Computed values

## NF⁻ formation by electron attachment to gas-phase NFCl with loss of a neutral chlorine atom
CCSD(T)//ωB97X-D3(BJ) results
remark: not checked against measurements
thermochemical threshold energy at 0 K: 1.74 eV

## gaseous Al(SiH3)Cl⁻, singlet, anion of: chloro(silyl)aluminium
ωB97X-D3(BJ) results
Al-Si distance: 2.581 Å
Al-Cl distance: 2.275 Å
Cl-Al-Si angle: 91 degrees